Calculated properties

At the HSE06 hybrid DFT level, GaB2As3 (P63mc, no. 186) (-1% biaxial strain in the (0001) plane) shows a calculated band gap of 0.46 eV.

According to revPBE0, Ag2CdZn3Ga2S8 (P1) (at 2 GPa) has a calculated band gap of 3.55 eV.